First-principles data

Formula & Space group & Case & Method & Remark & Result & experiment \\
\hline
ordered Hf$_{2}$Se$_{0.5}$S$_{0.5}$ & #187 & - & r²SCAN & - & energy of formation -1.05 eV/atom & - \\
MgPdCuGa & #216 & - & rVV10+SOC & - & computed band gap 0.00 eV & - \\
K$_{3}$H$_{2}$F & #139 & - & vdW-DF & - & energy of formation -1.32 eV/atom & - \\
HfMoS$_{2}$Te$_{2}$ & #156 & - & TM & - & density of states within about 0.2 eV of the Fermi level 0.382 states/eV per atom & - \\
Na2TlPSe4 & I-42m & - & r²SCAN & - & computed band gap 2.17 eV & - \\
ScAgSSe & #160 & - & HSE & - & computed smallest direct gap 2.776 eV & - \\
ordered Ta$_{0.75}$Nb$_{0.25}$N & #187 & - & GGA-PBEsol & - & bulk modulus 357 GPa & - \\
MgZn4S3Se2 & R3m & +3.6% uniaxial strain along [1-100], other dimensions held & PBEsol+D3(BJ) & - & energy relative to the unstrained cell 9.137 meV/atom; uniaxial stress, positive in tension 3.702 GPa & - \\
Ti$_{3}$Nb$_{2}$Zn & #65 & using the Ti$_{3}$Mo$_{2}$Zn cell parameters & HSE & - & computed band gap 0.00 eV & - \\
β-Al2TiO5 & Cmcm & - & GGA-PBEsol & - & mean electronic relative permittivity 4.162; long-wavelength refractive index (mean over directions) 2.040 & refractive index = 2.025 (at 589 nm, least principal value) \\
TiFeMo & #74 & - & GGA-PBEsol & - & lowest optical phonon at the zone centre (negative if imaginary) 102.8 cm⁻¹ & - \\
ZnPd$_{2}$Cu & #225 & using the MgPd$_{2}$Cu cell parameters & GGA-PBEsol & - & lowest optical phonon at the zone centre (negative if imaginary) 139.6 cm⁻¹ & - \\
TaRhNi & #194 & - & HSE & - & energy of formation -0.51 eV/atom & - \\
Ag$_{2}$HgGeSe$_{2}$Te$_{2}$ & #42 & ε_[100] = -3%, uniaxial & GGA-PBEsol & - & energy relative to the unstrained cell 2.835 meV/atom; uniaxial stress, positive in tension -1.072 GPa & - \\
Hf$_{5}$Cr & #123 & - & OFR2 & - & density of states within about 0.2 eV of the Fermi level 1.289 states/eV per atom; spin polarisation near the Fermi level -22.89 %; largest spin moment on one atom 2.265 μB & - \\
Ti$_{2}$ZrS$_{4}$Se$_{2}$ & #156 & - & LDA & - & energy of formation -1.40 eV/atom & - \\
Y$_{2}$H$_{2}$ClI$_{3}$ & #156 & - & LDA & - & volume 23.0 Å³/atom & - \\
LiNbO3-type magnesium titanate & - & (10$\bar{1}$0) in-plane biaxial strain of +2%, no out-of-plane cell relaxation & r²SCAN+D3(BJ) & - & mean electronic relative permittivity 4.603; long-wavelength refractive index (mean over directions) 2.145 & unstrained MgTiO3 (geikielite (hexagonal), R-3): refractive index = 2.19 (mean index) \\
ZnIn3AsTe4 & P1 & - & r²SCAN+D4 & - & mean electron mass 0.10 m_e & - \\
HfTi$_{2}$Ru$_{3}$Fe$_{3}$Ge$_{3}$ & #44 & - & r²SCAN+rVV10 & doubtful & mean electron mass 1.47 m_e & - \\
Al$_{7}$P$_{2}$As$_{3}$Bi$_{2}$ & #160 & - & GGA-PBEsol & - & volume 24.4 Å³/atom & - \\
Nb$_{3}$MoW$_{2}$Ru$_{3}$Ni$_{3}$ & #2 & - & vdW-DF2 & doubtful: it includes the strain energy of another functional's geometry & energy of formation -0.02 eV/atom & - \\
Au$_{2}$Ag$_{5}$ & #12 & - & HSEsol+SOC & - & computed band gap 0.00 eV & - \\
Y$_{3}$PdIn$_{2}$Al$_{3}$ & #189 & - & LDA & - & energy of formation -0.72 eV/atom & - \\